Calculated properties

compound & symmetry & system & theory & remark & result \\
\hline
monoclinic ZrO2 & P21/c & Hf on Zr's site next to a vacancy of Zr & HSE06 & Hf_Zr–v_Zr can rearrange into a lower defect; v_Zr can rearrange into a lower defect & E$_b$ for E$_F$ = E$_v$ + E$_g$/2 (> 0 is attractive) 0.08 eV; E$_b$ for n-type limit, E$_F$ = E$_c$ (> 0 is attractive) 0.08 eV \\
Sr$_2$PO$_3$N & Pnma, no. 62 & N$_{O}$, site 8d at 0.23 0.53 0.33 & r2SCAN with HSE06 band edges & - & number of unpaired electrons (q = +1) 0.00; number of unpaired electrons (q = 0) 1; number of unpaired electrons (q = -1) 0.00 \\
indium aluminum arsenide InAl$_3$As$_4$ & P-43m, no. 215 & V$_{Al}$ & r2SCAN with HSE06 band edges & - & (+3/+1) transition level above the valence band 0.36 eV; (+3/+1) transition level below the conduction band 1.82 eV; (+1/−1) transition level above the valence band 0.66 eV; (+1/−1) transition level below the conduction band 1.52 eV; (−1/−2) double acceptor level above the valence band 0.97 eV; (−1/−2) double acceptor level below the conduction band 1.20 eV \\
calcium antimonide Ca$_5$Sb$_3$ & P6$_3$/mcm, no. 193 & (0001)-oriented surface, terminated by half a layer of Ca, with Ca$_3$Sb$_3$ beneath & r2SCAN+rVV10 & - & direction-averaged surface stress (tensile positive) 0.1 N/m \\